Calculated properties

LaIr2Ga2 [I4/mmm], neutral La-on-Ga antisite, 25-atom cell / r²SCAN / DOS near E_F (about ±0.4 eV): 0.395 states/eV per atom
Zr3Zn4Se [I4/mcm] / PBEsol / DOS near E_F (about ±0.4 eV): 0.492 states/eV per atom
Nb4MoS10 [R3m, rhombohedral], point defect v_{Nb}⁰ (site 3 of 4), supercell of 45 atoms / r2SCAN+D3(BJ)-ATM / DOS near E_F (about ±0.4 eV): 0.471 states/eV per atom
Mn3Cu4Ge2 [P-62m, hexagonal], point defect As_{Ge}, 1 out of 6 / HISS / DOS near E_F (about ±0.4 eV): 0.224 states/eV per atom / near-E_F spin polarization: -9.90 % / maximum local spin moment: 4.084 Bohr magnetons
Ir7NiSn3Ge [Cm] / r²SCAN / DOS near E_F (about ±0.4 eV): 0.565 states/eV per atom / mixing energy relative to Ir7NiGe4 and Ir7NiSn4 in the C2/m structure: 20.51 meV/atom
V3PdN [R-3m, rhombohedral], point defect S_{N}, 1 out of 7 / HSE06 (remark: doubtful: the cells may differ in a second way, such as a distortion that only some of them made, so their differences needn't come from the stated change) / DOS near E_F (about ±0.4 eV): 0.514 states/eV per atom
RePtFe2 [C2/m, monoclinic] / MS-PBEl (remark: not the ground state) / DOS near E_F (about ±0.4 eV): 0.908 states/eV per atom / near-E_F spin polarization: -6.54 % / maximum local spin moment: 1.773 Bohr magnetons
PtPd5As [P4/mmm, tetragonal], point defect Ga_{As}, 1 out of 4 / optB86b-vdW / DOS near E_F (about ±0.4 eV): 0.907 states/eV per atom
Ta5Nb3C4 [Cm, monoclinic], point defect v_{C}⁰ (next to 3 Nb and 3 Ta), supercell of 36 atoms / r2SCAN+D3(BJ)-ATM / DOS near E_F (about ±0.4 eV): 0.380 states/eV per atom
Ti5Ge2Bi [Fmmm] / HSE06 / DOS near E_F (about ±0.4 eV): 0.698 states/eV per atom
antiperovskite Ni3InN / LDA / DOS near E_F (about ±0.4 eV): 0.474 states/eV per atom
Sn3GeSi12 [Cm], In substituting for Sn (next to 3 Si and 1 Sn), 1 in 9 / r2SCAN+SOC (remark: doubtful: the average over energy may be far from the value at the Fermi level itself, and can even change the other way) / DOS near E_F (about ±0.4 eV): 0.068 states/eV per atom
Sr2Pd3ZnSi4 [P-4m2], As substituting for Si (site 2 of 3), 12.5% As / HSE06 / DOS near E_F (about ±0.4 eV): 0.348 states/eV per atom
Hf2V2C3N [Pmmm], neutral V vacancy (next to 4 C and 2 N), 32-atom cell / rev-vdW-DF2 / DOS near E_F (about ±0.4 eV): 0.466 states/eV per atom
Ca2Au3Ga4Al [P-4m2, tetragonal], point defect v_{Ga}⁰ (site 1 of 3), supercell of 30 atoms / r²SCAN / DOS near E_F (about ±0.4 eV): 0.397 states/eV per atom
HfGe2 [P3_212, trigonal] / r²SCAN / DOS near E_F (about ±0.4 eV): 0.337 states/eV per atom
Y6FeSb2 [P-62m] / PBEsol / DOS near E_F (about ±0.4 eV): 1.056 states/eV per atom / near-E_F spin polarization: 4.87 % / maximum local spin moment: 1.287 Bohr magnetons
Ca2Pd3AuSi4 [P-4m2, tetragonal] / r²SCAN / DOS near E_F (about ±0.4 eV): 0.442 states/eV per atom
V6WGe [Pm-3, cubic], point defect W_{V}⁰, supercell of 32 atoms / PBEsol / DOS near E_F (about ±0.4 eV): 0.899 states/eV per atom
Cu [Fm-3m, cubic], point defect Mn_{Cu}, 6.25% Mn-doped / r²SCAN / DOS near E_F (about ±0.4 eV): 0.315 states/eV per atom / near-E_F spin polarization: -11.14 % / total magnetic moment per cell: 4.269 Bohr magnetons / maximum local spin moment: 3.958 Bohr magnetons
Sc4CNSe2 [P2/m, monoclinic], scandium-site vanadium (next to 2 C and 1 N), 1 out of 16 / r²SCAN / DOS near E_F (about ±0.4 eV): 0.261 states/eV per atom / near-E_F spin polarization: -9.06 % / total magnetic moment per cell: 1.901 Bohr magnetons / maximum local spin moment: 1.859 Bohr magnetons
LiCu3MnSe4 [P-43m, cubic] / PBEsol / DOS near E_F (about ±0.4 eV): 0.431 states/eV per atom / near-E_F spin polarization: 84.35 % / maximum local spin moment: 3.066 Bohr magnetons
Co2HfSi2 [I4/mmm], Al substituting for Si, 1 in 10 / HSE06 / DOS near E_F (about ±0.4 eV): 0.286 states/eV per atom
La3Al2Ga2 [Immm, orthorhombic] / PBEsol / DOS near E_F (about ±0.4 eV): 0.965 states/eV per atom / shear modulus (VRH average): 22.98 GPa / modulus of elasticity (Hill average): 60.26 GPa / largest normal-mode wavenumber at the simulation cell's Brillouin-zone center: 310.5 cm^-1 / mixing energy relative to La3Ga4 and La3Al4 in the Immm structure: 0.436 meV/atom / Hill-averaged Poisson ratio: 0.311
SrCaHfBiO6 [Cm, monoclinic] / PBEsol (remark: doubtful: the average over energy may be far from the value at the Fermi level itself, and can even change the other way) / DOS near E_F (about ±0.4 eV): 0.215 states/eV per atom
W3ReSe4Te4 [Imm2, orthorhombic], point defect As_{Se} (next to 3 W), 12.5% As-doped / rVV10 / DOS near E_F (about ±0.4 eV): 0.393 states/eV per atom
Ti2MnPt2PdAl2 [P-4m2, tetragonal] / BEEF-vdW / DOS near E_F (about ±0.4 eV): 0.547 states/eV per atom
α-Sn, point defect Mo_{Sn}, 1 out of 32 / AM05 / DOS near E_F (about ±0.4 eV): 0.181 states/eV per atom / total magnetic moment per cell: 2.044 Bohr magnetons / maximum local spin moment: 1.837 Bohr magnetons
ZrIrRhIn [I-4m2], neutral Ir vacancy, 32-atom cell / r2SCAN+D3(BJ)-ATM+SOC / DOS near E_F (about ±0.4 eV): 0.343 states/eV per atom
Nb5WC3N3 [P3m1, trigonal], point defect B_{N} (site 2 of 3), 1 out of 12 / r²SCAN / DOS near E_F (about ±0.4 eV): 0.430 states/eV per atom
Hf2Se3Te [Cm, monoclinic], point defect Cu_{i}⁰, supercell of 36 atoms / rVV10 / DOS near E_F (about ±0.4 eV): 0.248 states/eV per atom
Pt3Cu8 [C2/m, monoclinic], point defect Fe_{Pt} (next to 11 Cu and 1 Pt), 1 out of 9 / r2SCAN+rVV10 / DOS near E_F (about ±0.4 eV): 0.369 states/eV per atom / near-E_F spin polarization: -15.51 % / total magnetic moment per cell: 3.348 Bohr magnetons / maximum local spin moment: 3.187 Bohr magnetons